DFT results

1. InGaZnO₄ (P2/m, no. 10), Si_Ga, Ga and Zn ordered in rows, charge +1, atom: Ga with 5 O at 1.87 to 2.09 Å, 3.3 Å from the defect: PBEsol ΔSCF on r2SCAN geometries (remark: such values missed their lab check, which had only other elements) Ga 2p core-level shift relative to the perfect crystal 0.52 eV